formula	symmetry	system	method	remark	result
wurtzite AlN	P63mc	Mg on Al's site next to Ti on Al's site, charge -1, spin 1/2, about Cs symmetry, nucleus: Mg with 4 N at 2.01 to 2.07 Å, part of the defect, 3.0 Å from the atom with the most spin	DD-PBE0 on HSE06 geometries	-	²⁵Mg NQCC 6.00 MHz; integrated spin magnetization in the atom's Voronoi volume 0.003 electrons
MgO	Fm-3m	N on O's site next to N on O's site, charge +2, spin 1, about D2h symmetry, nucleus: Mg with 4 O at 1.91 to 2.17 Å and 2 N at 2.01 to 2.03 Å, 2.01 Å from the atom with the most spin, mean of 2 alike	DD-PBE0 on HSE06 geometries	-	²⁵Mg NQCC 10.6 MHz; integrated spin magnetization in the atom's Voronoi volume 0.033 electrons
beta-Ga2O3	C2/m	F on O's site next to Mg on Ga's site, charge +1, spin 1/2, on the O site with 3 Ga at a mean 1.91 Å and the Ga site with 6 O at a mean 2.00 Å, about C1 symmetry, nucleus: Mg with 5 O at 1.96 to 2.13 Å and 1 F at 2.11 Å, part of the defect, 2.13 Å from the atom with the most spin	HSE06	-	²⁵Mg NQCC -10.8 MHz; EFG asymmetry parameter η 0.68; integrated spin magnetization in the atom's Voronoi volume -0.004 electrons; s-orbital spin population in the atom's PAW sphere -0.001 electrons; net p-electron spin within the atom's projector augmented-wave sphere -0.001 electrons
α-quartz SiO2	P3221	Mg on Si's site next to Mg on Si's site, charge -1, spin 1/2, about C1 symmetry, nucleus: Mg with 4 O at 1.83 to 2.25 Å, part of the defect, 2.25 Å from the atom with the most spin	DD-PBE0 on HSE06 geometries	-	²⁵Mg NQCC 19.3 MHz; integrated spin magnetization in the atom's Voronoi volume -0.003 electrons
θ-Al2O3	C2/m	Mg on Al's site next to Mg on Al's site, charge +1, spin 3/2, on the Al site with 4 O at a mean 1.77 Å and the Al site with 6 O at a mean 1.93 Å, about C1 symmetry, nucleus: Mg with 4 O at 1.85 to 1.93 Å, part of the defect, 1.91 Å from the atom with the most spin	HSE06	-	²⁵Mg NQCC -11.0 MHz; EFG asymmetry parameter η 0.42; integrated spin magnetization in the atom's Voronoi volume -0.008 electrons; s-orbital spin population in the atom's PAW sphere -0.004 electrons; net p-electron spin within the atom's projector augmented-wave sphere -0.004 electrons
ferroelectric orthorhombic hafnia	-	(Mg$_\text{Hf}$–V$_\text{O}$) defect complex, charge -1, spin 1/2, on the O site with 3 Hf at a mean 2.10 Å, about C1 symmetry, nucleus: Mg with 6 O at 2.10 to 2.47 Å, part of the defect, 3.95 Å from the atom with the most spin	PBEsol on HSE06 geometries	the electron may be partly the host's own	²⁵Mg NQCC -7.08 MHz; integrated spin magnetization in the atom's Voronoi volume 0.123 electrons
GaN (gallium(III) nitride)	-	(Mg$_\text{Ga}$–Mn$_\text{Ga}$) defect complex, charge +1, spin 1, about Cs symmetry, nucleus: Mg with 4 N at 2.02 to 2.14 Å, part of the defect, 3.19 Å from the atom with the most spin	r2SCAN on HSE06 geometries	-	²⁵Mg NQCC 9.80 MHz; integrated spin magnetization in the atom's Voronoi volume 0.005 electrons
m-zirconium dioxide	-	(C$_\text{O}$–Mg$_\text{Zr}$) defect complex, charge 0, spin 1, on the O site with 3 Zr at a mean 2.09 Å, about C1 symmetry, nucleus: Mg with 6 O at 2.00 to 2.34 Å and 1 C at 2.40 Å, part of the defect, 2.4 Å from the atom with the most spin	PBEsol on HSE06 geometries	the sign means little, as η is near 1	²⁵Mg NQCC -3.45 MHz